Simulation summary

- rhombohedral Ca₃Sb₂Te₂S₄ (R3̄m, No. 166): r2SCAN+rVV10 exfoliation energy 19.2 meV Å⁻², exfoliation energy E_exf 25 meV/atom, monolayer E_vac − E_VBM 5.22 eV
- rhombohedral Ca₂SI₂ (R3̄m, No. 166): r2SCAN+rVV10 exfoliation energy 12.5 meV Å⁻², exfoliation energy E_exf 39 meV/atom, monolayer E_vac − E_VBM 6.79 eV
- tetragonal VO(PO₄) (P4/n, No. 85): r2SCAN+rVV10 exfoliation energy 32.5 meV Å⁻², exfoliation energy E_exf 84 meV/atom, monolayer E_vac − E_VBM 8.96 eV, electron affinity of an isolated layer 6.31 eV
- orthorhombic C₆H₈BKN₄ (Cmc2₁, No. 36): r2SCAN+rVV10 exfoliation energy 11.3 meV Å⁻², exfoliation energy E_exf 14 meV/atom, monolayer E_vac − E_VBM 6.02 eV, electron affinity of an isolated layer 0.95 eV
- monoclinic HfTeSe (C2/m, No. 12): r2SCAN+rVV10 exfoliation energy 18.7 meV Å⁻², exfoliation energy E_exf 81 meV/atom, monolayer E_vac − E_VBM 5.05 eV
- SrNi (P63/mmc): r2SCAN+rVV10 exfoliation energy 49.9 meV Å⁻², exfoliation energy E_exf 177 meV/atom, monolayer density of states at the Fermi level 0.37 per eV per atom, monolayer work function 2.95 eV, net magnetic moment of the monolayer 0.57 μB per formula unit
- triclinic TiBr₃ (P1̄, No. 2): r2SCAN+U+rVV10 exfoliation energy 12.5 meV Å⁻², exfoliation energy E_exf 58 meV/atom, monolayer E_vac − E_VBM 6.44 eV, electron affinity of an isolated layer 4.78 eV
- triclinic SiAsS (P1̄, No. 2): r2SCAN+rVV10 exfoliation energy 15.5 meV Å⁻², exfoliation energy E_exf 66 meV/atom, monolayer E_vac − E_VBM 5.81 eV, electron affinity of an isolated layer 3.74 eV
- Ti2CF2 (P-3m1): r2SCAN+rVV10 exfoliation energy 21.8 meV Å⁻², exfoliation energy E_exf 35 meV/atom, monolayer density of states at the Fermi level 0.39 per eV per atom, monolayer work function 4.65 eV, single-layer thickness (outermost atoms, center to center) 4.74 angstrom
- VS3 (P21/m): r2SCAN+rVV10 exfoliation energy 22.1 meV Å⁻², exfoliation energy E_exf 45 meV/atom, monolayer E_vac − E_VBM 5.26 eV, electron affinity of an isolated layer 4.67 eV
- rhombohedral ThH₂I₂ (R3̄m, No. 166): r2SCAN+rVV10 exfoliation energy 10.7 meV Å⁻², exfoliation energy E_exf 29 meV/atom, interlayer binding energy for an energetically more favourable stacking 16.1 meV Å⁻², monolayer E_vac − E_VBM 6.41 eV
- monoclinic Sb₂S₃ (P2₁/c, No. 14): r2SCAN+rVV10 exfoliation energy 20.7 meV Å⁻², exfoliation energy E_exf 110 meV/atom, monolayer E_vac − E_VBM 5.74 eV